{"compound": "LaAgPbSb", "space_group": "P4/nmm", "system": "(110) in-plane biaxial strain of +4.5%", "method": "PET-OMAD-S (machine-learned potential)", "energy relative to the unstrained cell [meV/atom]": 29.54, "mean in-plane stress, positive in tension [GPa]": 3.752}
{"compound": "Y2GeMoS8", "space_group": "I-4m2", "system": "(001) in-plane biaxial strain of -1%", "method": "PET-OMat-S (machine-learned potential)", "energy relative to the unstrained cell [meV/atom]": 1.261, "mean in-plane stress, positive in tension [GPa]": -0.826}